{"compound": "C", "space_group": "Fd-3m", "system": "Re on C's site", "method": "DFT-r2SCAN", "nearest-neighbour Re–C distance, charge state +1 [Å]": 1.83, "magnitude of the Re displacement from its lattice site for defect charge +1 [Å]": 0.03, "nearest-neighbour Re–C distance, charge state 0 [Å]": 1.84, "magnitude of the Re displacement from its lattice site for defect charge 0 [Å]": 0.02, "nearest-neighbour Re–C distance, charge state -1 [Å]": 1.83, "magnitude of the Re displacement from its lattice site for defect charge -1 [Å]": 0.01}